Simulation summary

Within DFT-PBEsol, Sn3Hg3Se2Te4 (space group C2/m) (50% unlike-species pairs, C2/m ordering) is found to have a volume of 27.5 Å³ per atom.
Ta3WAl12 (space group Immm) was studied in DFT-PBEsol, where its volume equals 15.4 Å³ per atom.
Within DFT-r2SCAN, VMo5N3 (space group P3m1) is found to have a volume of 11.7 Å³ per atom.
Within DFT (LDA), CBr4 (space group C2/c) (pressure: 8 GPa) is found to have a volume of 20.1 Å³ per atom.
Within rVV10, CF3I (space group Cmce) (pressure: 1 GPa) is found to have a volume of 18.2 Å³ per atom.
Within PET-MAD-S 1.6 (machine-learned potential), TaC2 (space group P6/mmm) (remark: doubtful: it relaxed to a cell whose proportions differ from the given one's by over 8%) is found to have a volume of 8.5 Å³ per atom.
GeMg4O5 (space group I4/mmm) (pressure: 20 GPa) was studied in DFT-r2SCAN, where its volume equals 9.2 Å³ per atom.
Within rev-vdW-DF2, TaSeS (space group R-3m) is found to have a volume of 20.7 Å³ per atom.
Within r²SCAN+D3(BJ), CTe2 (space group Cmce) (pressure: 4 GPa) is found to have a volume of 25.2 Å³ per atom.
Within MACE-MPA-0 (machine-learned potential), Ti10Mn8FeMo (space group I4/mmm) is found to have a volume of 13.5 Å³ per atom.
Within DFT-PBEsol, Hg2Mg3SSe4 (space group R3m) is found to have a volume of 26.5 Å³ per atom.
Within MACE-MPA-0 (machine-learned potential), LiIrSn2O6 (space group R3) is found to have a volume of 11.8 Å³ per atom.
Within PET-OMat-S (machine-learned potential), Ti3RuZn2 (space group P4/mmm) is found to have a volume of 15.2 Å³ per atom.
Ca2Ir3Pb (space group R-3m) was studied in rMS-RPBEl, where its volume equals 19.9 Å³ per atom.
Within DFT-r2SCAN, Zr3IrCoNiAl3 (space group P-6) (+1.2% (0001) biaxial strain) is found to have a volume of 16.3 Å³ per atom.
Within PET-OMat-S+D3(BJ) (machine-learned potential), HfTi3O8 (space group Cm) is found to have a volume of 12.1 Å³ per atom.